Computed values

1. gas-phase reaction ZnH(SiMe3) → Zn + SiHMe3: PBE0-D3(BJ) (remark: not checked against measurements) ΔH_rxn at 298 K -13.2 kJ/mol, ΔS of reaction at T = 298 K and p = 1 bar 106 J/(mol K)
2. tetragonal (P42/nmc) HfO2 doped with Si on 3.12% of the cation sites, plus uncompensated vacancies on 3.12% of the O sites, zero stress, one Hf31SiO62 special quasirandom structure (SQS): HSE06 (remark: the same calculation in r2SCAN+rVV10 missed its lab check; the tetragonal cell is distorted, and is tetragonal only on average; the cell is held, and may deform if free; functionals disagree widely) mean static relative permittivity at constant strain 27.8, smallest principal component of the clamped static dielectric tensor 18.4, median principal value of the static relative permittivity tensor, constant strain 31.2, largest principal static dielectric constant at fixed strain 33.8
3. α-cristobalite SiO2(101) with 4.9 single silanols per nm², after replacing 4.9 OH per nm² by F, removal of one surface atom as SiF4(g), 1.63 nm² cell: RPBE//r2SCAN+rVV10 (remark: not checked against measurements; an upper bound) E_removal (easiest site found, any ligands from the surface) 10.10 eV
4. unsupported (010) nanosheet comprising 4 cationic layers of orthorhombic Pca21-HfO2, c as the polar axis, uptake of 2 H2O per surface in a 26 Å² cell: r2SCAN+rVV10 (remark: not checked against measurements) ⟨M–O⟩ bond length of 4-coordinated surface O atoms 2.16 Å, mean QTAIM charge of surface O with 4 nearest-neighbour cations -1.33 e, mean d(M–OH) for surface OH bonded to 1 cation 1.99 Å, mean Bader charge q_B of surface OH ligands bound to 1 metal centre -0.66 e, average M–OH bond length for surface OH coordinated to 2 cations 2.14 Å, ⟨q_Bader⟩ of μ_2-OH at the surface -0.67 e
5. amorphous oxide of In and Zn in the atomic ratio 1:1, H atom (neighbours In at 1.87 Å (which has 4 O), In at 2.08 Å (5 O), In at 2.43 Å (5 O); nearest O at 2.54 and 2.55 Å) at an O vacancy holding one H (charge +1; as H on metal; the missing O was bonded to 4 In; nearest metals In at 2.1 Å, In at 2.2 Å, In at 2.2 Å, In at 2.4 Å and Zn at 3.5 Å): HSE06 on r2SCAN geometries (remark: such values missed their lab check, which had only other elements; a learned potential made the glass) ²H QCC (C_Q) 0.039 MHz, η_Q 0.17
6. exchange reaction AlH(CH3)2(g) + BCl3(g) → AlH(CH3)Cl(g) + BCl2CH3(g): transition-state theory with Eckart tunneling on r2SCAN-D4//ωB97X-D3(BJ) (remark: not checked against measurements; overstated, as the saddle lies below the reactants) log10 of the high-pressure-limit rate constant (cm³ molecule⁻¹ s⁻¹) at 100 °C -15.2, log10 of the high-pressure-limit rate constant (cm³ molecule⁻¹ s⁻¹) at 200 °C -15.1, log10 of the high-pressure-limit rate constant (cm³ molecule⁻¹ s⁻¹) at 300 °C -14.9, log10 of the high-pressure-limit rate constant (cm³ molecule⁻¹ s⁻¹) at 400 °C -14.8
7. cubic elemental silver (Fm-3m), F at an interstitial site (F_i), lowest-energy site, F coordinated by 6 Ag, relative to gas-phase F2: PBEsol on rescaled r2SCAN geometries (remark: not checked against measurements) energy of solution ΔE_sol (ZPE not included) -0.62 eV, energy of solution corrected for zero-point vibrations using r2SCAN frequencies -0.60 eV
8. wurtzite AlN (P63mc), Ca on Al's site, in its lowest form at each charge: DD-r2SCAN (remark: not checked against measurements) relaxation volume for q = +1, E_F at the VBM 12.4 Å3, relaxation volume at charge +1, Fermi level at the bottom of the conduction band 19.5 Å3, sensitivity of the defect formation energy to biaxial tensile strain in the (001) plane, charge state +1, electron chemical potential at the VBM -179 meV/%, slope of defect formation energy vs. tensile strain, uniaxial stress along [100], charge +1, Fermi level at the valence band edge -64 meV/%
9. amorphous oxide of In and Ga in the atomic ratio 1:5, O atom (bonded to 2 In and 1 Ga; 2.84 Å from the defect) at an O vacancy holding one H (charge +1; as H on metal; the missing O was bonded to 1 In and 3 Ga; nearest metals Ga at 2.0 Å, In at 2.3 Å, Ga at 2.4 Å, Ga at 2.9 Å and In at 3.6 Å): r2SCAN (remark: not checked against measurements; a learned potential made the glass; without the cell's charged background, about 0.2 eV higher per unit of positive charge; with the core hole its sign may differ) O 1s binding energy shift in the initial-state approximation, relative to the O mean in the pristine film -0.36 eV, O 1s binding energy shift without final-state effects, relative to the same atom in the absence of the defect -0.03 eV
10. amorphous oxide of In and Zn in the atomic ratio 1:3, Zn atom (bonded to 4 O at 1.98 to 2.05 Å), defect-free, melt-quenched sample 1: LAK on r2SCAN geometries (remark: such values missed their lab check; a learned potential made the glass) nuclear quadrupole coupling constant C_Q of ⁶⁷Zn 21.9 MHz
11. tetragonal Zr2Ni2In (P4/mbm), crystal structure from r2SCAN: PBEsol + Boltzmann transport with a constant mean free path (remark: the same calculation in r2SCAN missed its lab check; so anisotropic that a polycrystal's value can lie far from the mean) initial slope dρ_H/dB of the ordinary Hall resistivity for B ∥ a at 295 K (negative if electron-like) 0.853 ×10⁻¹⁰ m³/C, initial slope dρ_H/dB of the ordinary Hall resistivity at 295 K for B ∥ c (negative if electron-like) 7.84 ×10⁻¹⁰ m³/C, 295 K ordinary Hall coeff. (low field, avg. over directions, − for electrons, + for holes) 3.18 ×10⁻¹⁰ m³/C
12. sapphire (aluminium oxide), vacancy–Si defect pair (Va_Al–Si_Al), charge 0, spin 1, about C1 symmetry, nucleus: Si with 6 O at 1.75 to 1.88 Å, part of the defect, 3.8 Å from the atom with the most spin: HSE06 spin density integrated over the atom's Voronoi cell 0.000 electrons
13. the asymmetric 27.8° grain boundary (2 -8 7)/(-10 4 1) (Σ13) in fcc Al: PBEsol + Landauer transport (remark: the same calculation in r2SCAN missed its lab check) resistance-area product 0.332 fΩ m², mean electron reflection probability for incidence from the (2 -8 7) grain 31.8 %, mean electron reflection probability for incidence from the (-10 4 1) grain 34.1 %, Landauer G/A 0.9921 ×10¹⁵ S/m²
14. interstitial H near SiO2 on the (0001) and (000-1) faces of 4H-SiC, 2.0 Å into the amorphous SiO2 from interface 2, the C face, (000-1), of 4H-SiC against SiO2, bonded to 1 O at charge +1, bonded to 1 C at charge -1: HISS (remark: one site in one model; its depth differs with its charge; the same calculation in HSE06 missed its lab check) position of the +1/-1 charge transition level relative to the valence-band maximum of 4H-SiC 1.68 eV
15. diamond cubic silicon, H–C defect pair (H_i–C_i), charge +1, Cs symmetry, local vibrational mode: the highest of 7, mainly a stretch of C-H: r2SCAN fraction of the mode's kinetic energy localized on the defect's H atom 0.93, fraction of the mode's kinetic energy localized on the defect's C atom 0.07, angle between ⟨110⟩ and the displacement of the defect H atom 3 deg
16. reaction SiCH3* + H* → CH4* + Si* on Si-terminated TiSi(210) (axes b < c < a): optB88-vdW//rev-vdW-DF2 (remark: not checked against measurements) reaction energy E_rxn, non-interacting separate adsorbates -0.17 eV
17. free pair of neutral oxygen and tellurium atoms, lowest-lying state found, unrestricted orbitals: scalar-relativistic r2SCAN total spin squared ⟨S²⟩ at an interatomic distance of 0.2 Å 0.00, total spin squared ⟨S²⟩ at an interatomic distance of 0.25 Å 0.00, total spin squared ⟨S²⟩ at an interatomic distance of 0.3 Å 0.00, total spin squared ⟨S²⟩ at an interatomic distance of 0.35 Å 0.00, total spin squared ⟨S²⟩ at an interatomic distance of 0.4 Å 0.00, total spin squared ⟨S²⟩ at an interatomic distance of 0.45 Å 2.01
18. orthorhombic IrCuAl2 (Cmme), r²SCAN meta-GGA geometry, axes labelled b, c, a from longest to shortest: HSE06 ballistic-limit conductance per cross-sectional area, current crossing the (001) plane 0.0459 ×10¹⁵ S/m², ballistic-limit conductance per cross-sectional area, current crossing the (100) plane 0.0903 ×10¹⁵ S/m², ballistic-limit conductance per cross-sectional area, current crossing the (010) plane 0.0750 ×10¹⁵ S/m², ballistic-limit conductance per cross-sectional area, current crossing the (110) plane 0.0910 ×10¹⁵ S/m², ballistic-limit conductance per cross-sectional area, current crossing the (101) plane 0.0834 ×10¹⁵ S/m², ballistic-limit conductance per cross-sectional area, current crossing the (011) plane 0.0589 ×10¹⁵ S/m²
19. Ga in place of one Si atom in the top plane of the Si-terminated MnP-type RhSi(011) surface, axes b < a < c: r2SCAN+rVV10 on rescaled rev-vdW-DF2 geometries (remark: the same calculation in rev-vdW-DF2 missed its lab check on pure metals) E_form(Ga_Si) with respect to GaH3(g) − 3/2 H2(g) and solid Si -1.38 eV, ΔE_seg (this site minus the equivalent site at 4.2 Å depth) -0.53 eV
20. short-circuited Ru(0001)/Hf0.5Zr0.5O2(111)/Ru(0001) capacitor with a polar Pca2_1 film, 6 cation planes thick, ordered alloy, at -2% biaxial strain, hcp Ru strained to fit the film, abrupt single-domain model, polarization counted from cubic fluorite, at the interface that the polarization points away from: r2SCAN+rVV10 (remark: not checked against measurements) areal number density of film Hf to electrode Ru contacts 16.1 per nm², shortest Hf(film)–Ru(electrode) distance 3.06 Å, average Hf–Ru contact length (Hf in the film, Ru in the electrode) 3.48 Å
21. NiAl (Pm-3m), Mn migration by the vacancy mechanism, on Al's site, paired with a vacancy of Al: r2SCAN (remark: not checked against measurements) vacancy–solute binding energy, positive for attraction 0.02 eV
22. bare TiN(100), C atom (bonded to 3 H and Al, and to Ti of the surface; one of 2 alike) of intact adsorbed AlMe3, coverage 0.86 per nm²: r2SCAN ΔSCF on r2SCAN+rVV10 geometries (remark: its lab check passed, but had no case like this; the hole is probably overscreened in this small cell) carbon 1s electron binding energy below the Fermi level after calibration against a single experimental peak 284.45 eV
23. a free-standing (001) film of 3 cation layers cut from polar orthorhombic (Pca21) ZrO2, polar axis c, with 2 H2O taken up on each face and 1 × (H⁺ taken off on the positive face and H⁺ added on the negative face) per 27 Å² cell: PBEsol on r2SCAN+rVV10 geometries (remark: not checked against measurements; rough, as the bare film leaves this phase) energy change per cell on H2O uptake, relative to the bare film (negative if favourable) -5.502 eV
24. electron-induced loss of a singly charged chlorine cation from gas-phase VOCl3 leaving neutral VOCl2 and 2 free electrons: CCSD(T)//ωB97X-D3(BJ) (remark: not checked against measurements; some of this molecule's thresholds have a large triples correction) thermochemical threshold at 0 K 16.37 eV